{"formula": "Ca2MgPt2", "case": "slab cut parallel to the (100) plane, approximately 9 Å thick, with Cd on the outermost Ca sites", "xc": "GGA-PBEsol", "theoretical energy gap [eV]": 0.0}
{"formula": "SrAu2Sn2", "sg": "P21/m", "case": "(010) surface, 9.2 Å film", "xc": "MS1", "theoretical energy gap [eV]": 0.0}
{"formula": "Bi2SSe2", "sg": "Pnma", "case": "(001) surface, 11.5 Å film", "xc": "HSE06 hybrid DFT", "theoretical energy gap [eV]": 1.8}
{"formula": "InAl3P2Sb2", "sg": "R3m", "xc": "vdW-DF2", "theoretical energy gap [eV]": 0.4}